First-principles data

C3H3N7S3 (P-1), at 1.5 GPa | r²SCAN+D3(BJ) (remark: doubtful: the cell isn't fully relaxed) | electron effective mass: 1.09 mₑ